Within r²SCAN, Pd$_{12}$MgY$_3$ (space group #123) is found to have a states at the Fermi level per eV per atom of its element (Y 4d) of 0.42 and a states at the Fermi level per eV per atom of its element (Pd 4d) of 0.56. Zr2Cu3AuAl2 (space group P3m1) was studied in r²SCAN, where its states at the Fermi level per eV per atom of its element (Zr 4d) equals 0.80, its states at the Fermi level per eV per atom of its element (Cu 3d) equals 0.10, its states at the Fermi level per eV per atom of its element (Au 5d) equals 0.12 and its states at the Fermi level per eV per atom of its element (Al 3p) equals 0.37.